DFT results

| Crystal | Symmetry | Case | Theory | Work function [eV] |
|---|---|---|---|---|
| ThHfN2 (10-11) | R-3m, no. 166 | - | r²SCAN | 3.32 |
| Zr5N2 (112) | C2/c, no. 15 | - | r2SCAN+rVV10 | 3.85 |
| CoNiAs2 (10-10) | P-3m1, no. 164 | - | r²SCAN | 4.97 |
| Hf2B3 (010) | Cmcm, no. 63 | - | r²SCAN | 3.97 |
| La2C (10-17) | R-3m, no. 166 | - | r2SCAN+rVV10 | 2.51 |
| LaSi2 | P6/mmm | (21-31) surface | r²SCAN | 3.57 |
| Na6PdSn2 (01-12) | R-3m, no. 166 | - | r²SCAN | 2.64 |
| CuAl2-type Ta2Ni (332) | - | NSP calculation | r²SCAN | 4.32 |
| CeCoSi (001) | P4/nmm, no. 129 | - | r²SCAN | 2.21 |
| ScMg5 | Cmmm | (151) surface | r²SCAN | 3.62 |
| Y3In | P63/mmc | (10-11) surface | GGA-PBEsol | 3.09 |
| Co4Pd3 | I4/mmm | (001) surface | r²SCAN | 4.82 |